First-principles data

| crystal | space group | case | method | remark | result |
|---|---|---|---|---|---|
| Cd3B2Pb3C2 | No. 187 | at the lattice parameters of Cd3B2Ge3C2 | DFT-PBE | - | density of states within about 0.2 eV of the Fermi level 0.297 states/eV per atom |
| NbVO4 | No. 65 | - | DFT (LDA) | doubtful: it includes the strain energy of another functional's geometry | energy relative to the Cm structure -40.90 meV/atom |